Calculated properties

At the DFT-r2SCAN level, NaLa2TlSe2S2 [P2/m] shows a formation energy per atom of -1.87 eV per atom.

According to DFT-HSE06, a neutral missing Ba atom (V_Ba) (6-fold site) in Ba4BiI5 [Immm, #71] (pure-element reservoirs, 30-atom supercell) has a formation energy E_f of 4.08 eV.

According to vdW-DF3-opt2, a (100) slab of IrPdGe2 [Pmn2_1, #31] (10.9 Å slab) has an average DOS within approximately ±0.2 eV of the Fermi level of 0.371 states/eV per atom.

At the DFT-HSE06 level, niobium monoxide [Pm-3m, #221] shows an average DOS within approximately ±0.4 eV of the Fermi level of 0.260 states/eV per atom.

According to DFT-PBEsol, Ta5W4Pt [P4/mmm, #123] (remark: without LO-TO splitting) has a highest phonon wavenumber at q = 0 (without LO–TO splitting) of 196 cm^-1.

According to MACE-MPA-0 (machine-learned potential), Ag3PO3 [R3c, #161] has a formation energy per atom of -0.92 eV per atom.

According to DFT-HSE06, a substitutional Sn impurity at the Al site (Sn_Al) (site 1 of 4) in Ga2Al2NP3 [Pm, #6] (1 out of 8) has a substitution energy of 2.48 eV.

At the SevenNet-0 (machine-learned potential) level, Sc6PtSe2 [P-62m, #189] shows an elastic constant C44 of 31.59 GPa, a VRH Poisson's ratio of 0.363, a longitudinal wave speed cL in a polycrystal of 4.811 km/s, a polycrystalline shear wave velocity of 2.229 km/s and an elastic-constant Debye temperature TD of 274.5 K.

According to DFT-PBEsol, a (110) slab of BaGeP2 [I-42d, #122] (10.2 Å slab) has an EA of 3.12 eV.

According to DFT-HSE06, Sr2Cu4GeAs3 [P-4m2, #115] has an average DOS within approximately ±0.4 eV of the Fermi level of 0.250 states/eV per atom.

According to DFT-r2SCAN, a neutral missing As atom (V_As) (site 2 of 3) in Ga3Al4As7 [R3, #146] (pure-element reservoirs, 28-atom supercell) has a formation energy E_f of 4.32 eV.

According to DFT-PBEsol, Ga6AlSb7 [Cm, #8] has a length of lattice vector a of 7.500 Å, a b-axis lattice constant of 4.330 Å and a cell parameter along the c axis of 24.81 Å.

At the DFT-PBEsol level, BaAg2SnTeS2Se [P1, #1] shows a crystallographic density Dx of 5.727 g/cm³, a mean nearest-neighbour (NN) spacing of 2.588 Å, a length of lattice vector a of 6.436 Å, a b-axis lattice constant of 6.542 Å, a cell parameter along the c axis of 6.618 Å and an average distance between S and its 2 nearest neighbours of 2.440 Å.

According to DFT-PBEsol, a substitutional Sn impurity at the Ga site (Sn_Ga) in YPd5Ga [P4/mmm, #123] (1 out of 4) has an average DOS within approximately ±0.4 eV of the Fermi level of 0.398 states/eV per atom.

According to DFT-r2SCAN, Cd substituting for Zr (12-fold site) in Zr5Te4 [I4/m] (1 in 15) has an average DOS within approximately ±0.4 eV of the Fermi level of 0.549 states/eV per atom.

According to DFT-PBEsol, a substitutional Se impurity at the O site (Se_O) (1-fold site) in orthorhombic bismuth metasilicate [Cmc2_1, #36] (1 out of 20) has a calculated widest band gap in the vicinity of the Fermi level of 2.282 eV and a calculated HOMO-LUMO energy gap ΔEHL of 2.282 eV.

At the HSE12s level, MgLa2P2 [P4/mbm, #127] shows a calculated energy band gap of 0.00 eV.

According to GAM, a substitutional Si impurity at the Ga site (Si_Ga) in Mg2RhGa [P6_3/mmc, #194] (1 out of 8) (remark: doubtful: it includes the strain energy of another functional's geometry) has a substitution energy of -0.09 eV.

At the r2SCAN+D3(BJ) level, Cl substituting for Te in tetradymite-type Sb2SeTe2 [R-3m] (1 in 14) (remark: doubtful) shows a substitution energy of -0.34 eV.

According to DFT-r2SCAN, a (001) slab of ordered Ge0.25Si0.75 [Pmmn, #59] (slab thickness 5.5 Å, H-passivated) (remark: doubtful: the cell's symmetry or starting geometry may have kept it from a lower structure) has a surface energy γ relative to the bulk crystal and gas-phase H2 of 0.604 J/m2.

At the DFT-r2SCAN level, a neutral missing Ta atom (V_Ta) (next to 12 Mn and 4 Ta) in TaMn3 [P3m1, #156] (supercell size: 36 atoms, chemical potential limit: Ta-rich) (remark: not the ground state; doubtful: the cells may be in different spin or electronic states, so their differences needn't come from the stated change) shows a formation energy E_f of 3.22 eV.

According to DFT-HSE06, MgAlInTe4 [Ama2] has an electron band mass of 0.20 m_e.

According to DFT-PBEsol, Ag2Te2O7 [Imma] has an average DOS within approximately ±0.4 eV of the Fermi level of 0.324 states/eV per atom.

According to MACE-MPA-0 (machine-learned potential), a (100) slab of Ta4N5 [I4/m, #87] (10.2 Å slab) has a surface energy γ of 1.85 J/m2.

According to DFT-PBEsol, Ba2Ca2Ag4TeS3F4 [I4mm, #107] has a formation energy per atom of -1.98 eV per atom.

At the DFT-HSE06 level, Sc substituting for W (next to 6 S) in W2Mo2S5Te3 [P3m1] (1 in 6) (remark: doubtful) shows a total spin magnetic moment of the cell of 0.000 μ_B and a largest local spin magnetic moment μ_spin of 0.001 μ_B.

According to DFT-HSE06, a (11-20) slab of FeCo3Pd2 [P-3m1, #164] (7.8 Å slab) (remark: doubtful: it includes the strain energy of another functional's geometry) has a surface energy γ of 1.57 J/m2.

According to DFT (LDA), a (010) slab of PbSnSSe [Cm, #8] (18.8 Å slab) has an ionization potential of 4.74 eV.

According to DFT-PBEsol, a neutral missing Ti atom (V_Ti) (next to 8 Ti) in Ti3Ir [Fm-3m, #225] (simulation box of 32 atoms) has an average DOS within approximately ±0.4 eV of the Fermi level of 1.426 states/eV per atom.

According to LDA+SOC, the (100) surface of PdFeOTe [P4/nmm] (5.8 Å film) (remark: doubtful: it includes the strain energy of another functional's geometry) has a surface energy γ of 1.01 J/m2.

At the DFT-r2SCAN level, Ba3As2Bi [P-62m, #189] shows a formation energy per atom of -1.20 eV per atom.

At the MACE-MPA-0 (machine-learned potential) level, a neutral Mo-on-vanadium antisite (Mo_V) (next to 4 Mo, 4 Pd and 6 V) in V3Mo2Pd [P4/mmm, #123] (pure-element reservoirs, 24-atom supercell) shows a formation energy E_f of 0.44 eV.